Simulation summary

1. adsorbed HI on Ru(0001) with preadsorbed CO at 9.8 per nm², supercell area of 1.02 nm²: rev-vdW-DF2 smallest bond length between I of the adsorbate and Ru of the surface 2.75 Å, iodine–hydrogen bond length in the adsorbate 1.68 Å